DFT results

Y3Ru2Ga3 [Cmcm] | DFT-r2SCAN | Drude plasma frequency: 2.29 eV | RMS Fermi velocity: 2.73 ×10⁵ m/s | ρ0λ product: 27.3 ×10⁻¹⁶ Ω m² | ħω_p,min: 2.08 eV | ħω_p (max): 2.42 eV | figure of merit ρλ along the optimal transport axis: 25.4 ×10⁻¹⁶ Ω m²
Ca2Pt6SiB [R-3m] | DFT-r2SCAN | Drude plasma frequency: 3.56 eV | RMS Fermi velocity: 6.31 ×10⁵ m/s | ρ0λ product: 26.0 ×10⁻¹⁶ Ω m² | ħω_p,min: 3.43 eV | ħω_p (max): 3.83 eV | figure of merit ρλ along the optimal transport axis: 24.9 ×10⁻¹⁶ Ω m²
CaPd3P2 [C2/m] | DFT-r2SCAN | Drude plasma frequency: 3.40 eV | RMS Fermi velocity: 4.03 ×10⁵ m/s | ρ0λ product: 18.3 ×10⁻¹⁶ Ω m² | ħω_p,min: 3.07 eV | ħω_p (max): 3.77 eV | figure of merit ρλ along the optimal transport axis: 15.8 ×10⁻¹⁶ Ω m²
Cu6ScO8Cl [Fm-3m] | DFT-r2SCAN | Drude plasma frequency: 1.37 eV | RMS Fermi velocity: 2.68 ×10⁵ m/s | ρ0λ product: 73.3 ×10⁻¹⁶ Ω m² | degree of spin polarization of the current: 100 %
MgPtGa [P6_3/mmc] | DFT-r2SCAN | Drude plasma frequency: 7.21 eV | RMS Fermi velocity: 10.4 ×10⁵ m/s | ρ0λ product: 10.2 ×10⁻¹⁶ Ω m² | ħω_p,min: 6.48 eV | ħω_p (max): 7.54 eV | figure of merit ρλ along the optimal transport axis: 9.35 ×10⁻¹⁶ Ω m²
V6MnSi [Pm-3] | DFT-r2SCAN | Drude plasma frequency: 3.03 eV | RMS Fermi velocity: 2.61 ×10⁵ m/s | ρ0λ product: 14.9 ×10⁻¹⁶ Ω m² | degree of spin polarization of the current: 25 %
HoCuSi [P6_3/mmc] | DFT-r2SCAN | Drude plasma frequency: 2.98 eV | RMS Fermi velocity: 4.00 ×10⁵ m/s | ρ0λ product: 27.2 ×10⁻¹⁶ Ω m² | ħω_p,min: 2.11 eV | ħω_p (max): 3.33 eV | figure of merit ρλ along the optimal transport axis: 23.0 ×10⁻¹⁶ Ω m²
Mg3Rh2ZnIn3 [P-62m] | DFT-r2SCAN | Drude plasma frequency: 4.82 eV | RMS Fermi velocity: 6.24 ×10⁵ m/s | ρ0λ product: 14.7 ×10⁻¹⁶ Ω m² | ħω_p,min: 4.57 eV | ħω_p (max): 4.93 eV | figure of merit ρλ along the optimal transport axis: 14.4 ×10⁻¹⁶ Ω m²
VMnP2 [Pmc2_1] | DFT-r2SCAN | Drude plasma frequency: 1.38 eV | RMS Fermi velocity: 1.38 ×10⁵ m/s | ρ0λ product: 38.4 ×10⁻¹⁶ Ω m² | ħω_p,min: 1.06 eV | ħω_p (max): 1.62 eV | figure of merit ρλ along the optimal transport axis: 28.2 ×10⁻¹⁶ Ω m²
Cr2C [P-3m1] | DFT-r2SCAN | Drude plasma frequency: 3.88 eV | RMS Fermi velocity: 2.80 ×10⁵ m/s | ρ0λ product: 9.90 ×10⁻¹⁶ Ω m² | ħω_p,min: 3.53 eV | ħω_p (max): 4.05 eV | figure of merit ρλ along the optimal transport axis: 9.06 ×10⁻¹⁶ Ω m²
Fr2CuO2 [I4/mmm] | r2SCAN+rVV10 | Drude plasma frequency: 1.44 eV | RMS Fermi velocity: 1.82 ×10⁵ m/s | ρ0λ product: 43.9 ×10⁻¹⁶ Ω m² | ħω_p,min: 0.52 eV | ħω_p (max): 1.72 eV | figure of merit ρλ along the optimal transport axis: 30.6 ×10⁻¹⁶ Ω m²
MgGa6Al5 [C2/m] | DFT-r2SCAN | Drude plasma frequency: 9.75 eV | RMS Fermi velocity: 13.1 ×10⁵ m/s | ρ0λ product: 7.21 ×10⁻¹⁶ Ω m² | ħω_p,min: 9.41 eV | ħω_p (max): 10.26 eV | figure of merit ρλ along the optimal transport axis: 6.53 ×10⁻¹⁶ Ω m²
MnSc3Se6 [R3] | DFT-r2SCAN | Drude plasma frequency: 1.31 eV | RMS Fermi velocity: 1.96 ×10⁵ m/s | ρ0λ product: 59.3 ×10⁻¹⁶ Ω m² | ħω_p,min: 1.22 eV | ħω_p (max): 1.47 eV | figure of merit ρλ along the optimal transport axis: 47.9 ×10⁻¹⁶ Ω m²
MgCo2Al9 [P6/mmm] | DFT-r2SCAN | Drude plasma frequency: 4.31 eV | RMS Fermi velocity: 6.75 ×10⁵ m/s | ρ0λ product: 18.9 ×10⁻¹⁶ Ω m² | ħω_p,min: 3.87 eV | ħω_p (max): 5.08 eV | figure of merit ρλ along the optimal transport axis: 12.8 ×10⁻¹⁶ Ω m²
In3Te [P63/mmc] | r2SCAN+rVV10 | Drude plasma frequency: 4.91 eV | RMS Fermi velocity: 8.16 ×10⁵ m/s | ρ0λ product: 17.8 ×10⁻¹⁶ Ω m² | ħω_p,min: 4.58 eV | ħω_p (max): 5.50 eV | figure of merit ρλ along the optimal transport axis: 15.0 ×10⁻¹⁶ Ω m²
Y4NiB14 [P4/mnc] | DFT-r2SCAN | Drude plasma frequency: 2.30 eV | RMS Fermi velocity: 4.01 ×10⁵ m/s | ρ0λ product: 40.1 ×10⁻¹⁶ Ω m² | ħω_p,min: 2.09 eV | ħω_p (max): 2.66 eV | figure of merit ρλ along the optimal transport axis: 30.3 ×10⁻¹⁶ Ω m²
Ni3Cu [Pnma] | DFT-r2SCAN | Drude plasma frequency: 5.17 eV | RMS Fermi velocity: 3.38 ×10⁵ m/s | ρ0λ product: 9.61 ×10⁻¹⁶ Ω m² | ħω_p,min: 4.91 eV | ħω_p (max): 5.33 eV | figure of merit ρλ along the optimal transport axis: 8.94 ×10⁻¹⁶ Ω m²
Ca8Cu2Zn [Cm] | DFT-r2SCAN | Drude plasma frequency: 2.31 eV | RMS Fermi velocity: 3.01 ×10⁵ m/s | ρ0λ product: 30.2 ×10⁻¹⁶ Ω m² | ħω_p,min: 2.00 eV | ħω_p (max): 2.60 eV | figure of merit ρλ along the optimal transport axis: 25.2 ×10⁻¹⁶ Ω m²
NdCr2Si2 [I4/mmm] | DFT-r2SCAN | Drude plasma frequency: 3.03 eV | RMS Fermi velocity: 3.76 ×10⁵ m/s | ρ0λ product: 21.8 ×10⁻¹⁶ Ω m² | ħω_p,min: 2.60 eV | ħω_p (max): 3.22 eV | figure of merit ρλ along the optimal transport axis: 20.0 ×10⁻¹⁶ Ω m²
BaSc2As2O [P4/mmm] | DFT-r2SCAN | Drude plasma frequency: 2.13 eV | RMS Fermi velocity: 5.19 ×10⁵ m/s | ρ0λ product: 58.0 ×10⁻¹⁶ Ω m² | ħω_p,min: 1.69 eV | ħω_p (max): 2.81 eV | figure of merit ρλ along the optimal transport axis: 39.0 ×10⁻¹⁶ Ω m²
WMoNi14 [P4/mmm] | DFT-r2SCAN | Drude plasma frequency: 2.54 eV | RMS Fermi velocity: 1.83 ×10⁵ m/s | ρ0λ product: 17.2 ×10⁻¹⁶ Ω m² | ħω_p,min: 1.87 eV | ħω_p (max): 2.82 eV | figure of merit ρλ along the optimal transport axis: 14.6 ×10⁻¹⁶ Ω m²
Y2PtSi [Amm2] | DFT-r2SCAN | Drude plasma frequency: 2.82 eV | RMS Fermi velocity: 3.59 ×10⁵ m/s | ρ0λ product: 23.5 ×10⁻¹⁶ Ω m² | ħω_p,min: 1.52 eV | ħω_p (max): 3.70 eV | figure of merit ρλ along the optimal transport axis: 14.7 ×10⁻¹⁶ Ω m²
TiIr2Al3 [Pmc2_1] | DFT-r2SCAN | Drude plasma frequency: 2.84 eV | RMS Fermi velocity: 4.92 ×10⁵ m/s | ρ0λ product: 31.5 ×10⁻¹⁶ Ω m² | ħω_p,min: 1.11 eV | ħω_p (max): 4.33 eV | figure of merit ρλ along the optimal transport axis: 14.4 ×10⁻¹⁶ Ω m²
YFeGe2 [Pnma] | DFT-r2SCAN | Drude plasma frequency: 2.01 eV | RMS Fermi velocity: 2.91 ×10⁵ m/s | ρ0λ product: 38.1 ×10⁻¹⁶ Ω m² | ħω_p,min: 1.92 eV | ħω_p (max): 2.09 eV | figure of merit ρλ along the optimal transport axis: 37.0 ×10⁻¹⁶ Ω m²